First-principles data

TiSe (space group No. 194), on the lattice of TiPo
functional: r2SCAN+SOC
near-Fermi-level density of states (DOS, window half-width ≈ 0.2 eV): 1.196 states/eV per atom
⟨v_F⟩: 1.708 10⁵ m/s

Na3LaCl6 (space group R3)
functional: PBEsol+SOC
mean atomic volume: 27.2 A^3/atom

MgY2HfO6 (space group No. 146)
functional: HSE
calculated minimum vertical band gap: 6.469 eV
median energy of optical transitions: 10.80 eV

V7Rh (space group No. 139), -3% biaxial strain in the (001) plane, other dimensions held
functional: rMS-RPBEl
remark: doubtful: the average over energy may be far from the value at the Fermi level itself, and can even change the other way
near-Fermi-level density of states (DOS, window half-width ≈ 0.2 eV): 0.816 states/eV per atom